Q: What does LDA give for tetragonal Ru2IrNi (I4/mmm, tetragonal)?
A: The DOS within ~0.4 eV of EF is 1.352 states/eV per atom.

Task: estimate the r²SCAN result for orthorhombic KTlPb2I6 (Amm2, orthorhombic) ((1+1) SL) (remark: doubtful).
Answer: orientationally averaged effective hole mass (harmonic average) 0.718 mₑ